crystal	case	theory	remark	result
amorphous GeSe2	one H2O molecule, at one cell's bottleneck, centred 2.47 Å from the nearest atom of the undisturbed glass, closest contact H to Se 2.38 Å, at the transition state	r2SCAN+rVV10	a learned potential made the glass; bonds of the glass change; a lower path may be missing; the top is approximate, as no saddle converged	7th highest guest harmonic frequency in the frozen-host approximation 190 cm⁻¹; 8th highest guest harmonic frequency in the frozen-host approximation 140 cm⁻¹
vitreous CaMgSi2O6	one He atom, at one cell's bottleneck, centred 1.92 Å from the nearest atom of the undisturbed glass, closest contact He to Ca 2.14 Å, at the transition state	r2SCAN+rVV10	a learned potential made the glass; bonds of the glass change; what the saddle joins is unconfirmed; the barrier is only a lower bound for its path	rigid-host harmonic ω_max of the guest 590 cm⁻¹; harmonic wavenumber ν̃ of the 2nd highest guest mode in a rigid glass matrix 420 cm⁻¹
amorphous As2Se3	one H2O molecule, at one cell's bottleneck, centred 2.43 Å from the nearest atom of the undisturbed glass, closest contact H to Se 2.66 Å, at the transition state	r2SCAN+rVV10	a learned potential made the glass; a lower path may be missing	rigid-host harmonic ω_max of the guest 3770 cm⁻¹; harmonic wavenumber ν̃ of the 2nd highest guest mode in a rigid glass matrix 3620 cm⁻¹; 3rd highest guest harmonic frequency in the frozen-host approximation 1540 cm⁻¹; 4th highest guest harmonic frequency in the frozen-host approximation 510 cm⁻¹; 5th highest guest harmonic frequency in the frozen-host approximation 340 cm⁻¹; 6th highest guest harmonic frequency in the frozen-host approximation 210 cm⁻¹
vitreous MgAl2O4	one H2 molecule, at one cell's lowest site, centred 2.65 Å from the nearest atom of the undisturbed glass, closest contact H to O 2.46 Å, at rest	r2SCAN+rVV10	a learned potential made the glass	rigid-host harmonic ω_max of the guest 4320 cm⁻¹; harmonic wavenumber ν̃ of the 2nd highest guest mode in a rigid glass matrix 470 cm⁻¹; 3rd highest guest harmonic frequency in the frozen-host approximation 430 cm⁻¹; 4th highest guest harmonic frequency in the frozen-host approximation 370 cm⁻¹; 5th highest guest harmonic frequency in the frozen-host approximation 260 cm⁻¹; 6th highest guest harmonic frequency in the frozen-host approximation 210 cm⁻¹
vitreous GeS2	one Kr atom, at one cell's lowest site, centred 3.35 Å from the nearest atom of the undisturbed glass, closest contact Kr to S 3.43 Å, at rest	r2SCAN+rVV10	a learned potential made the glass	rigid-host harmonic ω_max of the guest 70 cm⁻¹; harmonic wavenumber ν̃ of the 2nd highest guest mode in a rigid glass matrix 50 cm⁻¹; 3rd highest guest harmonic frequency in the frozen-host approximation 30 cm⁻¹